Simulation summary

formula & case & theory & remark & result \\
\hline
Ta(110)/YOF(0001) & - & r2SCAN+rVV10 & - & spacing 2.32 Å \\
Nb/AlAs(110) metal-semiconductor junction & - & r2SCAN with HSE06 band edges & this method failed a lab check: a barrier's change between two contacts on one III–V crystal; this method failed a lab check: a barrier's change between two nitrides or other such compounds on Si or Ge & electron barrier 0.58 eV; hole barrier 1.41 eV \\
H as an interstitial at the interface of NiSi(101) on Si(111) & 1.95×10¹⁴ per cm² & r²SCAN & an idealized interface; this method failed its lab check & segregation energy (from the interior of Si) -1.69 eV; segregation energy (from the interior of NiSi) -1.02 eV; partition energy (inside NiSi less inside Si) -0.67 eV; shift of the electron barrier (doped less clean) 0.24 eV \\
zirconium substitution for nickel at the type A interface between NiSi2(111) and Si(111) & 1.95×10¹⁴ atoms/cm² & HSE06 & another sort of site lies lower; an idealized interface; the same calculation in r2SCAN failed its lab check & energy relative to the main interface site (as an interstitial, in the interface) -0.91 eV; energy relative to the main interface site (in place of Ni, in the second atomic layer of NiSi2) 0.00 eV; energy relative to the main interface site (in place of Ni, in the interior of NiSi2) 0.66 eV \\